Crystal, Symmetry, System, Method, Remark, Result
alpha-quartz silica, P3_221, "nearest-neighbor Mg_Si–H_i pair, charge -1, C1 symmetry, local vibrational mode: the 2nd highest of 3, a bend or wag of H across its bond to O, in a phonon gap", RPBE at r2SCAN's lattice, "its lab check passed, but had no case like this", "harmonic vibrational frequency (72-site supercell, single k-point) 1017 cm⁻¹"
"loss of one F atom from adsorbed SiF2I2 to the surface, forming SiFI2* and F*, on Si-terminated TiSi2 (C54) (111)", -, -, optB88-vdW//rev-vdW-DF2, not checked against measurements, energy of reaction with all species adsorbed separately -0.51 eV
"one K atom on suspended single-layer 1H-MoS2 with two adjacent S2 double vacancies, each an empty column", -, -, RPBE on r2SCAN+rVV10 geometries, the same calculation in r2SCAN+rVV10 missed its lab check, "E_b at the lowest-energy site, relative to the free atom (positive = bound) 2.54 eV; transition-state energy relative to the isolated atom, for passage through the sheet 3.14 eV; energy at the global minimum site vs. adatom on the pristine sheet -1.32 eV; energy relative to an adatom on the pristine sheet at the transition state for passing through 4.36 eV"
Be-Hf co-doped wurtzite GaN with 25% Be and 25% Hf on the cation sites, -, "no applied stress, one SQS realization with cell contents Ga24Be12Hf12N48", DFT-LDA, the same calculation in HSE06 missed its lab check, calculated energy gap (counting any defect levels) 2.1 eV
zb-Al0.67Sc0.33N:La with La on 4.17% of cation sites, -, "no applied stress, one SQS realization with cell contents Al30Sc16La2N48", HSE06 on r2SCAN+rVV10 geometries, not checked against measurements, "valence band top measured from that of the wurtzite phase, using anion alignment 0.02 eV; CBO with respect to the wurtzite phase (anion-aligned, positive if higher than in wurtzite) -0.53 eV"
single gas-phase pair of neutral Mn and Kr atoms, -, "lowest electronic state found, head-on collision, vs. center-of-mass energy", scalar-relativistic LDA, not checked against measurements, closest-approach distance at 1000 eV 0.567 Å; closest-approach distance at 3000 eV 0.3927 Å
substitutional boron on an tungsten site in a-WN, -, "mean across local environments, one per site", DFT (r2SCAN), not checked against measurements; a learned potential made the glass; some hops differ from the host atom's; sites were chosen for an easy hop of the host's atom, "E_b(solute–V_W), neighbouring pair, positive for attraction 0.39 eV"
diamond cubic silicon, -, "nearest-neighbor C_Si–O_i pair, charge 0, Cs symmetry, local vibrational mode: the 4th highest of 5", DFT (r2SCAN), -, fraction of the mode's kinetic energy on a Si atom 1.63 Å from the defect's O atom 0.38; fraction of the mode's kinetic energy on a Si atom 1.61 Å from the defect's O atom 0.31; KE(defect C)/KE(mode) 0.20; fraction of the mode's kinetic energy on a Si atom 1.97 Å from the defect's C atom 0.05; KE(defect O)/KE(mode) 0.02
gas-phase DEA channel NbCl5(CO) + e⁻ → NbCl5⁻ + CO, -, -, r2SCAN-D4//ωB97X-D3(BJ), not checked against measurements, thermochemical threshold E_th(0 K) -2.58 eV
monoclinic HfO2, P21/c, "interstitial Ir, net spin 0 μB at charge +1 and 1 μB at charge 0", DD-r2SCAN, one charge is never the lowest (negative U), total mass-weighted distortion ΔQ (+1/0) 6.40 amu^½ Å; ΔR_max between charge states +1 and 0 0.44 Å
nitrogen-on-oxygen substitutional defect in amorphous indium-gallium-zinc oxide (In:Ga:Zn molar ratio of 3:2:1), -, "O site, original bond lengths 2.00 Å (Ga) and 2.15, 2.17, 2.23 Å (In)", hybrid DFT (HSE06), "a learned potential made the glass; not checked against measurements, and a related check on crystals missed; the RPA puts such levels lower in energy; one site in one model", E_c − ε(+/-) 0.77 eV
ring fragment cyclo[CH2CH2CHCHCH] adsorbed on the Si-terminated Mo3Si(110) facet, -, -, r2SCAN+rVV10//rev-vdW-DF2, the same calculation in rev-vdW-DF2 missed its lab check, formation energy with CH4(g) and H2(g) as reference states 4.92 eV